Simulation summary

Ca8CuNi3 (space group Pm) was studied in BEEF-vdW (remark: doubtful: it includes the strain energy of another functional's geometry), where its energy relative to the composition-weighted average of Ca2Ni and Ca2Cu in their Pnma forms equals -1.189 meV per atom.

A (100) slab of Cu2 Fe1 Rh1 (space group #119) (5.5 Å thick layer) was studied in HSE06 (remark: doubtful), where its work function equals 4.3 eV.

Within r²SCAN, silver substituting for aluminum in purple plague (AuAl2) (site fraction 1/32) (remark: doubtful) is found to have a ΔE_sub of 1.2 eV.

Within HSE06, lead substituting for magnesium (site 2 of 3) in Ca1 Mg5 Pt6 (space group #65) (site fraction 1/15) is found to have a DOS within ~0.4 eV of E_F of 0.198 states/eV per atom.

Ag2 Hg1 S4 Si1 (space group #121) was studied in PBEsol, where its bulk modulus B equals 68 GPa.

Within PET-MAD-S 1.6 (machine-learned potential), ordered Sn0.1Ge0.1Si0.8 (space group #8) is found to have a Debye temperature from elastic constants of 462.7 K.

Al2 Ni1 Ti1 (space group #156) was studied in PBEsol, where its average volume per atom equals 14 Å^3/atom.

A sheet of Ag1 C1 F3 O3 S1 (space group #148) (1 ML) was studied in r2SCAN+D3(BJ), where its cleavage energy equals 0.1 J/m2.

Within PBEsol, the neutral gallium self-interstitial in Ag1 Ga1 Hg2 Se4 (space group #121) (32-atom host supercell, chemical potentials taken from the elemental phases) (remark: doubtful) is found to have a defect formation enthalpy ΔH_f of 1.4 eV.

Within r²SCAN, a (110) slab of La1 Si1 Zn1 (space group #109) (4.5 Å thick layer) is found to have an E_surf of 1.2 J/m2.

The (010) surface of MgSn5Te6 (space group C2/m) (19.8 Å film) was studied in rVV10 (remark: doubtful: it includes the strain energy of another functional's geometry), where its E_surf equals 0.5 J/m2.

Within PBEsol, a (100) slab of La1 Si4 Sr1 (space group #119) (8.7 Å thick layer) is found to have a DOS within ~0.2 eV of E_F of 0.512 states/eV per atom.

Platinum substituting for palladium (site 6 of 7) in B2 Pd13 (space group #2) (site fraction 1/26) was studied in r2SCAN-L (remark: doubtful: it includes the strain energy of another functional's geometry), where its ΔE_sub equals 0.0 eV.

A (010) slab of Cs2 Sn1 Te4 Zn2 (space group #12) (9.0 Å thick layer) was studied in PBEsol, where its EA equals 2.9 eV.

The (100) surface of Ag5F3Br2 (space group C2/m) (10.3 Å film) was studied in PBEsol, where its E_surf equals 0.3 J/m2.

B4 Co2 Ni1 Pt1 (space group #8) was studied in HSE06, where its calculated band gap equals 0.0 eV.

A (010) slab of ordered Sn0.5Si0.5O2 (space group #65) (12.9 Å thick layer) was studied in MACE-MPA-0 (machine-learned potential), where its E_surf equals 1.1 J/m2.

A (110) slab of Cl6 K1 V1 (space group #216) (17.0 Å thick layer) was studied in r²SCAN, where its E_surf equals 0.1 J/m2.

Within LDA, a neutral barium vacancy in Ag1 As2 Au1 Ba2 (space group #187) (simulation box of 24 atoms) is found to have a DOS within ~0.4 eV of E_F of 0.420 states/eV per atom.

Within PBEsol, a (001) slab of Ir1 Mg1 O4 (space group #14) (7.5 Å thick layer) is found to have a work function of 5.8 eV.

La2ScTiO6 (space group P21/c) was studied in HSE06, where its highest spin magnetic moment among all atomic sites equals 0.723 μB.

A (100) slab of C1 N2 Na2 (space group #12) (14.2 Å thick layer) was studied in r2SCAN+D3(BJ), where its E_surf equals 0.8 J/m2.

Within PBEsol, a neutral Cu-on-As antisite in CuAsO4 (space group I-4) (24-atom cell, from the pure elements) is found to have a defect formation enthalpy ΔH_f of 5.6 eV.

Within r²SCAN, the neutral lithium interstitial in O12 V5 (space group #1) (simulation box of 34 atoms) is found to have a calculated HOMO-LUMO gap of 0.368 eV.

Within HSE06, Rh substituting for Zr in monoclinic ZrO2 (space group P21/c) (1 in 8) is found to have a calculated HOMO-LUMO gap of 1.929 eV, a total spin moment m_s of the cell of 1 μB and a highest spin magnetic moment among all atomic sites of 0.601 μB.

Within HSE06, O7 Sc2 V2 (space group #12) is found to have a minimum interatomic distance of 1.737 Å.

Within LDA, a (11-20) slab of Ni1 Pd1 Sr1 Zn1 (space group #160) (8.5 Å thick layer) is found to have a work function of 3.2 eV.

Within HSE06, As4 Be1 Cd1 Sn2 (space group #82) is found to have an average volume per atom of 25 Å^3/atom.

C1 Ge4 Si5 (space group #82) was studied in evGW0@PBEsol, where its calculated largest energy gap near the Fermi level equals 0.980 eV and its calculated HOMO-LUMO gap equals 0.980 eV.

chalcopyrite CuBSe2 (space group I-42d) was studied in HSE06, where its calculated band gap equals 2.4 eV.

Within r2SCAN+D3(BJ)+SOC, a (010) slab of eta-AuSn4 (space group #68) (11.7 Å thick layer) is found to have an E_surf of 0.6 J/m2.

Antimony substituting for ruthenium in orthorhombic RuB2 (site fraction 1/8) was studied in r²SCAN, where its DOS within ~0.4 eV of E_F equals 0.297 states/eV per atom.